Computed values

We ran r2SCAN+D3(BJ) on a sheet of InGa2Te2Se (space group Cm) (1 layer) and found that its formation energy per atom is -0.42 eV per atom.